- wurtzite BeO (space group P63mc), In migration by the interstitial mechanism, path: the lowest for long-range travel, charge +1: r2SCAN meta-GGA (remark: a rival form or path lies close; not checked against measurements) migration barrier at a hydrostatic volumetric strain of -1.5% 2.498 eV, migration barrier at a hydrostatic volumetric strain of +1.5% 2.327 eV, Em at -2% biaxial (001) in-plane strain 2.349 eV, migration energy at -1% strain under uniaxial stress along [100], most favorable orientation 2.402 eV, migration energy at +1% strain under uniaxial stress along [100], most favorable orientation 2.419 eV
- CaF2 (space group Fm-3m, #225), migration of the boron interstitial, path: the lowest for long-range travel, charge -1: r2SCAN meta-GGA (remark: a rival form or path lies close; the supercell may bias an open shell's anisotropy; not checked against measurements) migration barrier at a hydrostatic volumetric strain of -1.5% 1.077 eV, migration barrier at a hydrostatic volumetric strain of +1.5% 1.083 eV, Em at -2% biaxial (001) in-plane strain, most favourable orientation 0.996 eV, Em at +2% biaxial (001) in-plane strain, most favourable orientation 0.942 eV, migration energy at -1% strain under uniaxial stress along [110], most favorable orientation 1.057 eV, migration energy at +1% strain under uniaxial stress along [110], most favorable orientation 1.023 eV
- hexagonal La2O3 (space group P-3m1), Pt migration by the interstitial mechanism, path: the lowest for long-range travel within one plane, charge 0: r2SCAN meta-GGA (remark: a rival form or path lies close; not checked against measurements) migration barrier at a hydrostatic volumetric strain of -1.5% 1.016 eV, migration barrier at a hydrostatic volumetric strain of +1.5% 1.077 eV, Em at -2% biaxial (001) in-plane strain 0.981 eV, Em at +2% biaxial (001) in-plane strain 1.091 eV, migration energy at -1% strain under uniaxial stress along [100], most favorable orientation 1.109 eV, migration energy at +1% strain under uniaxial stress along [100], most favorable orientation 1.076 eV
- polar orthorhombic HfO2 (space group Pca21, #29), migration of the chromium interstitial, path: the lowest for long-range travel along one line, charge 0: r2SCAN meta-GGA (remark: a change of spin could lower the barrier; a rival form or path lies close; the supercell may bias an open shell's anisotropy; not checked against measurements) migration barrier at a hydrostatic volumetric strain of -1.5% 2.427 eV, migration barrier at a hydrostatic volumetric strain of +1.5% 2.186 eV, Em at -2% biaxial (001) in-plane strain 2.613 eV, Em at +2% biaxial (001) in-plane strain 1.937 eV, activation energy for migration with uniaxial stress along [100] giving -1% strain 2.384 eV, activation energy for migration with uniaxial stress along [100] giving +1% strain 2.199 eV